Formula	System	Functional	Remark	Classical capture barrier from the configuration-coordinate curves (hole capture at charge +1) [eV]
monoclinic Ga2O3	complex formed by an interstitial hydrogen atom and a nitrogen atom occupying an oxygen lattice site, on the O site with 3 Ga neighbours at a mean 1.87 Å, net spin 0 μB at charge +2 and 1 μB at charge +1, in a metastable form at charge +1	r2SCAN	one charge is never the lowest (negative U); the pair isn't bound at some charges; the host also self-traps holes; such barriers missed their lab check, and real ones can be far lower	0.56